Relaxed structures from a DFT study of Ge on Si's site near the interface of SiO2 on Si0.75Ge0.25(110) strained to Si

They can include metastable forms and reference structures, such as a clean host or a free molecule. Learned potentials proposed many of the starting structures, and made any amorphous part.

A periodic cell (Ge24H6O73Si128), relaxed in r2SCAN:
231
Lattice="10.8886 0 0 0 11.5491 0 -0.1192 0.8476 31.2664" pbc="T T T"
Si 1.485 4.081 0.504
Si 1.491 0.317 0.607
Si 7.935 2.159 0.624
Si 2.847 6.028 0.646
Si 7.969 6.078 0.622
Si 1.452 7.896 0.645
Si 2.722 9.875 0.699
Si 2.891 2.201 0.762
Si 6.685 4.134 0.828
Si 6.713 8.034 0.835
Si 8.072 9.937 0.791
Si 6.631 0.216 0.853
Si 0.02 4.117 2.441
Si 0.007 0.301 2.499
Si 9.495 2.199 2.45
Si 9.496 6.022 2.459
Ge 0.017 7.947 2.572
Si 9.542 9.922 2.607
Si 4.017 6.04 2.689
Si 3.989 9.902 2.688
Si 5.346 0.249 2.783
Si 4.04 2.182 2.78
Ge 5.402 4.121 2.802
Ge 5.391 7.987 2.784
Si 1.242 0.268 4.538
Si 8.162 2.191 4.463
Si 1.286 4.156 4.482
Si 8.203 6.04 4.492
Si 6.784 0.288 4.621
Ge 2.617 2.198 4.646
Si 2.671 6.043 4.594
Si 1.303 7.941 4.61
Ge 2.649 9.9 4.635
Ge 8.184 9.901 4.591
Si 6.855 4.127 4.654
Si 6.823 7.941 4.664
Si 10.855 0.243 6.507
Ge 9.469 2.167 6.479
Ge -0.015 4.147 6.494
Si 4.084 6.04 6.5
Si 9.501 6.085 6.466
Si 5.463 0.256 6.573
Ge 4.08 2.206 6.596
Si 5.475 4.142 6.557
Si -0.022 7.978 6.552
Si 5.439 7.968 6.57
Si 4.087 9.897 6.565
Si 9.513 9.888 6.574
Ge 8.134 6.06 8.429
Ge 1.351 0.266 8.473
Si 6.796 0.265 8.511
Si 2.711 2.218 8.543
Si 8.133 2.188 8.473
Si 1.341 4.103 8.485
Si 6.782 4.101 8.495
Ge 2.723 6.048 8.473
Si 1.344 7.996 8.482
Si 6.756 8.003 8.526
Si 2.747 9.874 8.508
Si 8.153 9.898 8.499
Si 9.497 2.185 10.401
Si 0 4.082 10.422
Si 4.085 6.083 10.431
Ge 9.556 6.061 10.408
Si 0.028 8.021 10.441
Si 9.522 9.902 10.416
Si -0.022 11.82 10.444
Si 4.022 2.201 10.484
Ge 5.429 4.124 10.466
Si 5.44 7.985 10.484
Si 4.048 9.864 10.481
Ge 5.419 11.816 10.483
Si 8.146 2.189 12.335
Si 2.701 2.184 12.425
Si 1.333 4.095 12.37
Si 6.797 4.094 12.421
Ge 2.687 6.064 12.356
Ge 8.153 6.053 12.399
Si 1.325 8.024 12.416
Si 6.759 7.992 12.442
Si 2.727 9.905 12.435
Ge 8.172 9.903 12.391
Si 1.359 11.807 12.368
Si 6.784 11.837 12.459
Si 4.077 2.168 14.349
Ge 9.531 2.211 14.268
Si 0.024 4.145 14.32
Si 5.438 4.074 14.339
Ge 4.115 6.069 14.332
Si 9.557 6.067 14.321
Si -0.009 7.991 14.365
Si 5.44 8.037 14.402
Si 4.053 9.929 14.413
Si 9.5 9.87 14.374
Ge 0.039 11.781 14.363
Si 5.45 11.828 14.421
Si 1.472 4.089 16.183
Si 2.721 6.04 16.246
Ge 8.098 6.061 16.202
Si 2.811 2.162 16.32
Ge 8.218 2.192 16.293
Si 6.762 4.097 16.266
Si 8.11 9.904 16.269
Ge 1.331 7.993 16.372
Si 6.709 8.017 16.393
Si 2.754 9.937 16.412
Si 6.783 11.818 16.394
Si 1.373 11.852 16.359
Si 0.19 4.22 18.092
Si 9.531 5.965 18.06
Si 9.677 2.348 18.196
Si 5.458 4.208 18.214
Si 4.006 6.017 18.178
Si 9.444 9.967 18.174
Si 10.702 7.982 18.264
Si -0.02 11.829 18.281
Si 3.968 2.448 18.385
Si 5.295 7.906 18.36
Si 4.059 9.918 18.419
Si 5.752 11.523 18.534
O 4.88 1.264 19.063
H 2.876 2.712 19.356
O 8.603 2.78 19.376
O 8.634 5.537 19.383
O 0.98 4.405 19.542
O 3.089 5.985 19.547
O 8.522 10.084 19.545
O 6.389 4.187 19.583
O 0.902 11.627 19.632
O 6.084 7.588 19.797
O 3.142 10.25 19.762
Si 7.963 4.166 19.935
Si 7.264 10.814 20.27
Si 1.903 5.38 20.455
Si 0.288 7.961 20.551
Si 1.804 10.673 20.587
O 1.06 9.308 21.02
O 1.05 6.613 21.057
H 9.845 7.982 21.182
O 6.6 9.683 21.239
Si 6.079 8.15 21.31
O 7.758 12.007 21.264
O 8.251 4.135 21.499
O 2.494 4.548 21.693
O 2.03 11.492 21.949
O 4.6 8.191 21.987
O 6.965 7.204 22.302
O 3.114 2.147 22.624
O 4.947 4.06 22.603
Si 7.621 0.876 22.829
Si 3.356 3.739 22.765
Si 8.737 4.619 22.941
O 6.538 2.049 23.005
O 9.188 6.181 23.001
Si 2.108 1.003 23.165
O 10.001 3.753 23.425
O 9.04 1.31 23.451
Si 8.094 7.285 23.479
O 0.709 1.683 23.621
Si 6.078 3.462 23.613
Si 4.437 8.347 23.594
O 8.415 8.876 23.631
O 7.056 11.181 23.658
O 7.394 4.38 23.838
O 3.194 9.288 23.971
Si 10.175 2.275 24.072
O 4.13 6.877 24.226
O 5.813 8.968 24.203
O 2.929 4.1 24.296
Si 7.228 9.754 24.346
O 2.691 11.791 24.476
H 0.365 9.224 24.809
O 0.779 10.089 24.821
O 7.824 6.861 25.04
Si 2.379 10.276 24.967
O 5.346 3.318 25.061
Si 3.896 3.83 25.579
O 9.975 2.454 25.686
Si 3.618 6.718 25.759
O 2.015 6.98 25.857
O 7.579 10 25.905
O 10.295 7.146 26.103
O 9.071 4.868 26.296
O 4.003 5.258 26.344
Si 8.815 6.466 26.264
H 6.636 0.762 26.453
O 3.271 2.692 26.523
O 2.85 10.021 26.503
O 4.389 7.867 26.579
Si 9.434 3.403 26.888
Si 0.803 7.029 26.924
Si 6.754 10.941 26.951
O 5.3 10.307 27.162
Si 4.073 9.294 27.275
O 8.11 2.798 27.609
O 8.152 7.027 27.624
O 1.39 1.289 27.776
Si 2.658 2.27 27.942
O 0.871 5.741 27.871
O 0.99 8.29 27.904
O 10.499 3.537 28.11
O 7.478 10.921 28.397
O 9.871 12.041 28.53
O 2.17 3.612 28.714
O 9.663 9.44 28.697
O 3.747 1.477 28.844
Si 0.775 4.429 28.785
O 3.863 8.906 28.837
O 7.38 4.954 28.919
Si 0.544 12.12 28.948
Si 7.453 3.356 28.981
Si 7.431 6.553 28.983
O 5.931 2.841 29.078
O 5.927 7.157 29.068
Si 0.333 9.182 29.06
O 1.103 10.608 29.125
Si 8.922 10.834 29.066
Si 4.768 7.998 29.835
Si 4.803 2.062 29.918
O 8.315 2.913 30.296
O 0.512 4.822 30.338
O 8.322 6.984 30.282
O 0.666 1.332 30.377
O 0.442 8.524 30.532
O 3.779 6.986 30.629
O 8.837 10.927 30.673
O 5.518 0.903 30.788
H 3.552 10.739 30.829
O 3.999 3.052 30.913
O 5.514 9.003 30.856
H 5.587 5.031 30.981

A periodic cell (Ge49H12O146Si255), relaxed in HSE06:
462
Lattice="10.8886 11.5491 0 -10.8886 11.5491 0 -0.1192 0.8476 31.2664" pbc="T T T"
Si 1.494 4.081 0.533
Si -2.922 6.084 0.638
Si -9.39 11.872 0.636
Si 1.496 11.869 0.644
Si 1.509 15.652 0.55
Si -2.924 17.633 0.639
Si 2.847 6.032 0.668
Si 1.461 7.902 0.665
Si -8.162 9.882 0.725
Si 2.727 9.881 0.729
Si -2.951 13.719 0.654
Si 7.933 13.718 0.652
Si 2.864 17.594 0.679
Si 1.462 19.453 0.669
Si 6.704 8.037 0.85
Si -2.822 9.943 0.815
Si 8.055 9.944 0.798
Si -7.987 13.753 0.785
Si 2.894 13.756 0.791
Si -4.177 8.039 0.853
Si -4.257 11.776 0.872
Si 6.623 11.777 0.87
Si -4.202 15.69 0.852
Si 6.685 15.691 0.851
Si 0.001 0.306 2.512
Si -1.394 2.205 2.468
Si 0.016 4.123 2.455
Si -1.395 6.026 2.471
Si 0.002 11.856 2.521
Si -1.389 13.757 2.47
Si 0.019 15.677 2.461
Si -1.395 17.577 2.471
Ge 0.014 7.954 2.583
Si -1.348 9.929 2.624
Ge 0.013 19.504 2.584
Si -1.351 21.478 2.606
Si 4.017 6.043 2.706
Si -6.899 9.908 2.709
Si 3.989 9.906 2.712
Si 4.028 17.6 2.716
Ge -5.494 7.997 2.805
Ge 5.387 7.991 2.802
Si -5.543 11.8 2.797
Si 5.342 11.802 2.8
Si -6.84 13.732 2.797
Si 4.046 13.734 2.801
Ge -5.485 15.677 2.823
Ge 5.404 15.677 2.825
Si 1.283 4.163 4.488
Si -2.685 6.046 4.5
Si -9.654 11.82 4.546
Si -2.727 13.747 4.471
Si 8.159 13.745 4.471
Si 1.285 15.715 4.492
Si -2.686 17.595 4.498
Si 2.668 6.047 4.603
Si 1.301 7.944 4.62
Ge -8.243 9.905 4.648
Ge -2.701 9.909 4.607
Ge 8.184 9.907 4.593
Si -4.101 11.843 4.624
Si 1.237 11.821 4.552
Si 6.784 11.842 4.627
Ge -8.28 13.751 4.649
Si 2.669 17.6 4.606
Si 1.3 19.495 4.62
Si -4.059 7.947 4.679
Si 6.825 7.945 4.675
Ge 2.646 9.904 4.652
Ge 2.611 13.753 4.657
Si -4.028 15.683 4.669
Si 6.861 15.683 4.67
Si -0.038 0.243 6.51
Ge -1.423 2.168 6.482
Ge -0.02 4.151 6.495
Si 4.084 6.043 6.501
Si -1.389 6.092 6.467
Si -0.034 11.794 6.517
Ge -1.419 13.719 6.483
Ge -0.017 15.702 6.498
Si -1.389 17.64 6.466
Si 4.085 17.595 6.503
Si -5.45 7.974 6.575
Si -0.023 7.981 6.556
Si 5.437 7.971 6.574
Si -6.799 9.901 6.569
Si -1.372 9.89 6.585
Si 4.089 9.9 6.573
Si -5.425 11.809 6.565
Si 5.463 11.808 6.574
Ge -6.81 13.758 6.592
Ge 4.081 13.759 6.599
Si -5.416 15.696 6.559
Si 5.473 15.697 6.561
Si -0.026 19.531 6.553
Si -1.378 21.439 6.575
Ge -2.761 6.066 8.425
Ge -2.761 17.612 8.423
Si 1.337 4.108 8.48
Ge 2.721 6.051 8.471
Si -4.136 8.012 8.527
Si 1.344 8 8.479
Si 6.751 8.008 8.526
Si -8.145 9.876 8.502
Si -2.737 9.901 8.5
Si 2.746 9.875 8.508
Si 8.147 9.899 8.492
Ge -9.54 11.817 8.469
Si -4.091 11.817 8.491
Ge 1.353 11.818 8.475
Si 6.795 11.817 8.505
Si -2.757 13.74 8.47
Si 8.127 13.739 8.47
Si -8.184 13.772 8.532
Si 2.709 13.772 8.542
Si -4.11 15.651 8.493
Si 1.342 15.658 8.483
Si 6.779 15.653 8.495
Ge 2.721 17.604 8.471
Si 1.341 19.551 8.474
Si -1.397 2.188 10.391
Si -0.008 4.085 10.409
Ge -1.335 6.067 10.399
Si 4.083 6.086 10.426
Si 0.029 8.026 10.434
Si -1.366 9.904 10.413
Ge -5.478 11.816 10.444
Si -0.025 11.822 10.441
Si -1.39 13.737 10.392
Si 0.001 15.632 10.412
Ge -1.333 17.611 10.394
Si 4.086 17.64 10.424
Si 0.023 19.574 10.426
Si -1.374 21.452 10.404
Si -0.033 23.369 10.433
Si -5.451 7.991 10.481
Si 5.435 7.985 10.48
Si -6.849 9.864 10.469
Si 4.043 9.861 10.476
Ge 5.411 11.815 10.468
Si -6.874 13.751 10.464
Si 4.018 13.753 10.477
Ge -5.466 15.672 10.458
Ge 5.423 15.677 10.459
Ge 2.682 6.065 12.348
Si -2.741 13.741 12.319
Si 8.135 13.743 12.316
Ge 2.685 17.619 12.344
Si 1.322 4.101 12.35
Ge -2.742 6.061 12.386
Si -4.134 8 12.435
Si 1.321 8.027 12.407
Si 6.752 7.991 12.433
Si -8.176 9.904 12.414
Ge -2.713 9.905 12.389
Si 2.723 9.903 12.425
Ge 8.164 9.902 12.377
Si -9.541 11.806 12.351
Si -4.102 11.839 12.399
Si 1.36 11.806 12.358
Si 6.779 11.839 12.436
Si -8.208 13.736 12.389
Si 2.696 13.734 12.411
Si -4.095 15.641 12.407
Si 1.335 15.648 12.353
Si 6.793 15.648 12.408
Ge -2.743 17.602 12.379
Si 1.316 19.573 12.396
Ge -1.367 2.217 14.243
Ge -1.344 13.763 14.247
Si 0.011 4.154 14.295
Si -1.341 6.074 14.308
Ge 4.11 6.062 14.324
Si -5.46 11.829 14.316
Si -6.826 13.72 14.292
Si 4.076 13.722 14.325
Si -5.456 15.616 14.318
Si 5.435 15.629 14.32
Si 0.026 15.704 14.295
Si -1.344 17.612 14.299
Ge 4.116 17.623 14.317
Si -0.018 19.531 14.339
Ge 0.02 23.332 14.341
Si -5.452 8.045 14.392
Si -0.007 7.987 14.355
Si 5.436 8.031 14.392
Si -6.85 9.928 14.383
Si -1.386 9.867 14.378
Si 4.051 9.92 14.397
Ge 0.044 11.778 14.352
Si 5.438 11.825 14.383
Si -1.393 21.41 14.354
Si 1.461 4.094 16.148
Ge -2.794 6.071 16.196
Si 8.112 9.882 16.249
Si -4.12 11.829 16.243
Si -8.102 13.718 16.247
Si -4.133 15.628 16.244
Si 1.474 15.655 16.154
Si 6.753 15.659 16.246
Ge -2.805 17.6 16.179
Si 2.737 17.598 16.242
Si 2.732 6.027 16.254
Si -2.797 9.913 16.259
Si 1.387 11.849 16.342
Si 6.808 11.81 16.317
Si -9.533 11.858 16.328
Ge -2.666 13.739 16.263
Si 2.801 13.726 16.283
Ge 8.211 13.757 16.272
Ge 1.319 19.525 16.34
Si -4.193 8.031 16.392
Ge 1.326 7.979 16.368
Si 6.7 8.007 16.385
Si -8.174 9.936 16.365
Si 2.746 9.924 16.389
Si -1.371 17.49 18.034
Si 0.203 4.202 18.072
Si -1.348 5.953 18.051
Si 0.191 15.762 18.062
Si -1.216 2.345 18.173
Si 4.041 5.924 18.182
Si -0.211 7.988 18.249
Si -1.466 9.983 18.17
Si -5.422 11.806 18.197
Si -6.763 13.721 18.193
Si -1.196 13.878 18.172
Si -5.422 15.624 18.21
Si 5.46 15.799 18.197
Si 4.021 17.625 18.186
Si -0.192 19.504 18.231
Si -1.439 21.488 18.152
Si -0.008 11.815 18.254
Si 3.961 14.034 18.33
Si -0.039 23.37 18.251
Si 5.299 7.85 18.364
Si -5.609 8.004 18.369
Si 4.035 9.862 18.401
Si -6.892 10.014 18.371
Si 5.683 11.514 18.384
O 4.878 12.816 18.942
H 2.886 14.258 19.326
O -2.279 17.045 19.339
O -2.249 5.526 19.366
H -7.68 13.72 19.37
O -2.227 14.298 19.385
O 8.607 14.33 19.353
O 1.045 4.338 19.495
O 3.128 5.931 19.547
O 8.59 9.988 19.549
O -4.442 11.738 19.518
O 0.998 15.952 19.499
O 3.104 17.528 19.545
O -2.347 10.127 19.559
O -10.034 11.626 19.617
O 0.902 11.589 19.605
O -4.48 15.63 19.566
O 6.396 15.735 19.556
O -7.768 10.318 19.743
O 3.157 10.258 19.747
O 6.085 7.585 19.801
O -4.812 7.705 19.799
Si -2.922 4.16 19.919
Si -2.906 15.669 19.923
Ge 7.197 10.862 20.19
Si 1.926 5.332 20.429
Si 1.908 16.918 20.431
Si 0.306 7.937 20.526
Si -3.455 10.877 20.457
Si 0.284 19.493 20.521
Si -9.123 10.683 20.568
Si 1.807 10.656 20.57
O 1.051 6.566 20.986
O 1.101 9.27 20.989
O 1.051 18.148 21.023
O 1.068 20.837 20.966
H -1.006 7.964 21.194
H -1.037 19.51 21.167
Si 6.075 8.126 21.325
Si -4.784 8.216 21.328
O -4.234 9.735 21.294
O 6.558 9.659 21.309
O 7.813 12.09 21.294
O -2.638 4.132 21.482
O -2.803 11.908 21.512
O -2.613 15.678 21.483
O 2.5 4.522 21.688
O 2.482 16.078 21.672
O -8.936 11.478 21.949
O 1.995 11.483 21.932
O 4.59 8.118 21.993
O -6.258 8.25 22.009
O -3.905 7.241 22.294
O -3.925 18.717 22.306
O -7.821 13.662 22.594
O 3.083 13.68 22.604
O -5.941 15.517 22.58
O 4.922 15.579 22.596
Si -7.536 15.242 22.751
Si 3.333 15.268 22.751
Si -2.18 4.615 22.931
Si 7.613 12.422 22.86
Si -2.16 16.144 22.939
O -1.717 6.173 22.994
Si -3.185 12.385 23.009
O -4.279 13.561 23.012
O -1.705 17.703 23.013
O 6.522 13.585 23.062
Si -8.833 12.539 23.159
Si 2.09 12.534 23.155
O -0.936 3.74 23.44
O -0.922 15.257 23.445
Si -2.791 7.285 23.487
Si -2.8 18.808 23.483
O 0.672 1.688 23.625
Si 4.433 8.312 23.592
Si -6.438 8.361 23.615
O 7.032 11.157 23.645
O 9.004 12.843 23.551
O 0.705 13.222 23.639
Si -4.803 14.962 23.602
Si 6.051 15.008 23.621
O -2.482 20.399 23.624
O -2.465 8.874 23.667
O -3.536 4.401 23.809
O -3.869 11.164 23.779
O -1.855 12.82 23.784
O -3.517 15.921 23.813
O -7.661 9.322 23.991
O 3.198 9.267 23.957
Si -0.741 2.275 24.106
O 4.111 6.857 24.241
O 5.809 8.932 24.197
Si -0.676 13.835 24.18
O 4.098 18.444 24.222
O 2.946 4.059 24.283
O -5.054 8.922 24.253
Si 7.217 9.731 24.323
O 2.905 15.633 24.279
Si -3.652 9.719 24.416
O -8.235 11.799 24.472
O 2.693 11.767 24.451
H 0.386 9.201 24.816
O 0.797 10.064 24.829
H 0.401 20.735 24.81
O 0.794 21.606 24.84
O -3.048 6.854 25.047
Si -8.503 10.285 24.981
Si 2.396 10.255 24.956
O -5.537 14.822 25.047
O -3.057 18.398 25.049
O 5.321 14.894 25.069
Si -6.981 15.346 25.567
Si 3.864 15.389 25.571
O -0.896 2.476 25.72
Si 3.616 6.689 25.773
O -0.765 14.094 25.785
Si 3.587 18.284 25.753
O 2.014 6.942 25.891
O 7.576 9.984 25.879
O 1.988 18.557 25.856
O -3.291 9.943 25.972
O -0.59 7.135 26.134
O -0.605 18.711 26.146
O -1.828 4.87 26.323
O 4.016 5.224 26.328
Si -2.073 6.466 26.284
O -1.82 16.438 26.341
O 3.957 16.82 26.325
Si -2.084 18.031 26.29
H 6.62 12.288 26.436
O -8.017 10.048 26.514
O 2.886 10.009 26.485
H -4.209 12.278 26.481
O -7.612 14.226 26.523
O 3.241 14.262 26.526
O 4.384 7.834 26.598
O -6.525 7.871 26.584
Si -1.45 3.415 26.919
Si 6.764 10.92 26.932
Si 0.799 18.602 26.945
Si 0.805 7.03 26.954
Si -4.112 10.912 26.993
Si -1.418 15 26.958
O -5.573 10.296 27.19
O 5.326 10.267 27.176
Si -6.811 9.298 27.288
Si 4.089 9.271 27.276
O -2.745 7.027 27.638
O -2.744 14.361 27.645
O 8.121 14.356 27.647
O -2.763 18.59 27.641
O -9.485 12.843 27.812
O 1.388 12.864 27.822
O 0.865 5.772 27.935
O 0.997 8.312 27.902
O 0.901 17.322 27.894
O 0.997 19.863 27.92
Si -8.22 13.829 27.951
Si 2.655 13.848 27.959
O -0.382 3.559 28.132
O -0.398 15.156 28.206
O -3.396 10.905 28.44
O 7.509 10.92 28.365
O -1.008 12.041 28.574
O 9.89 12.043 28.562
O 2.181 3.63 28.704
O -1.205 9.445 28.733
O 2.18 15.19 28.732
O -1.208 20.997 28.732
Si 0.786 4.438 28.811
O -7.016 8.903 28.848
O 3.869 8.898 28.84
O 3.76 13.063 28.845
Si 0.803 16.027 28.828
O -3.503 4.964 28.948
O -7.123 13.052 28.853
O -3.501 16.51 28.945
Si -3.458 6.56 29.002
Si -10.33 12.125 28.981
Si 0.552 12.128 28.985
Si -3.419 14.915 29.01
Si 7.461 14.918 29.013
Si -3.465 18.107 29.004
O -4.962 7.157 29.087
Si 0.356 9.193 29.074
O 1.119 10.619 29.143
Si -1.952 10.831 29.105
Si 8.929 10.84 29.074
O -4.939 14.399 29.103
O 5.94 14.41 29.113
O -4.971 18.695 29.097
Si 0.349 20.743 29.087
O 1.117 22.166 29.161
Si -6.117 8.001 29.852
Si 4.762 7.995 29.851
Si -6.075 13.629 29.935
Si 4.804 13.632 29.936
O -2.574 6.993 30.302
O -2.569 14.479 30.331
O 8.318 14.481 30.33
O -2.577 18.54 30.302
O 0.533 4.803 30.368
O -10.211 12.882 30.409
O 0.673 12.873 30.418
O 0.56 16.426 30.377
O 0.479 8.528 30.538
O 3.768 6.993 30.648
O 0.467 20.078 30.551
O -2.048 10.921 30.708
O 8.799 10.936 30.674
O 3.783 18.549 30.656
O -5.369 12.472 30.81
O 5.511 12.472 30.808
O -5.369 9.003 30.873
O 5.507 8.996 30.873
H -7.329 10.749 30.86
H 3.558 10.75 30.861
O -6.891 14.61 30.927
O 3.989 14.608 30.933
H -5.3 16.578 31.006
H 5.585 16.58 31.007
